Simulation summary

formula; system; method; remark; segregation energy from a substitutional site in bulk Cu (negative if bound) (most stable site) [eV]
Zr at the Σ17(410)[001] STGB in fcc Cu; solute concentration at the boundary of 1 atom/0.79 nm²; r2SCAN meta-GGA; this method missed its lab check; -1.80
Ge at the coincidence interface of Cu(111) with N-terminated TiN(111); one solute atom per 0.66 nm², matched at 4:3 surface cells, rotated by 30°, TiN strained by -2.4% and -2.4%; RPBE; "not checked against measurements; an idealized interface, with no sites tried inside the TiN"; 0.05